Simulation summary

formula  space group  functional  formation energy from the elements [eV per atom]
AgHfPO5  C2/c  MACE-MPA-0 (machine-learned potential)  -2.53